Computed values

With LDA, we obtain for ScPb2TaO6 in P21/c (at 6 GPa) (remark: doubtful: it includes the strain energy of another functional's geometry) an enthalpy difference with respect to the Fm-3m structure of -22.93 meV atom⁻¹.